Computed values

Task: estimate the MACE-MPA-0 (machine-learned potential) result for Y2Se3 [Ia-3].
Answer: B$_0$ 49 GPa

Task: estimate the LDA result for Pd3In [Pm-3m].
Answer: B$_0$ 191 GPa

Task: estimate the r2SCAN result for CrRh2 [Pnma].
Answer: B$_0$ 288 GPa

Task: estimate the GFN1-xTB (tight binding) result for Ag8Ge [I4/mmm].
Answer: B$_0$ 108 GPa

Task: estimate the SevenNet-0 (machine-learned potential) result for tantalum niobium chromium carbide (TaNb$_4$CrC$_3$) [Cm, no. 8].
Answer: B$_0$ 199 GPa

Task: estimate the r²SCAN+D3(BJ) result for indium gallium aluminum phosphide (In$_2$GaAlP$_4$) [P3m1, no. 156].
Answer: B$_0$ 81 GPa

Task: estimate the r2SCAN result for Ca2Ir4ZnSi3 [P-4m2].
Answer: B$_0$ 162 GPa

Q: What does MACE-MPA-0+D3(BJ) (machine-learned potential) give for CdGePSb [Pc, no. 7] (P1 order with 50% unlike pairs)?
A: The B$_0$ is 43 GPa.

Task: estimate the MACE-MPA-0 (machine-learned potential) result for CrV2NbN4 [R3m].
Answer: B$_0$ 245 GPa

Task: estimate the PBEsol result for Sr2NiTaO6 [Fm-3m].
Answer: B$_0$ 176 GPa

Q: What does PET-OMat-S (machine-learned potential) give for scandium magnesium germanide (Sc$_2$Mg$_3$Ge) [Pm, no. 6]?
A: The B$_0$ is 50 GPa.

Task: estimate the SevenNet-l3i5 (machine-learned potential) result for iron manganese sulfide (FeMn$_2$S$_4$) [C2/m, no. 12].
Answer: B$_0$ 99 GPa

Q: What does PBEsol give for Ti$_5$FeZn$_4$ intermetallic [P4/mmm, no. 123]?
A: The B$_0$ is 134 GPa.

Task: estimate the PET-OMat-S (machine-learned potential) result for Lu2ScInN [P4/mmm].
Answer: B$_0$ 97 GPa

Q: What does PET-OMat-S (machine-learned potential) give for NaLiNb2Se4 [P-3m1]?
A: The B$_0$ is 66 GPa.

Task: estimate the LDA result for barium mercury silicide (BaHgSi) [P6$_3$/mmc, no. 194].
Answer: B$_0$ 61 GPa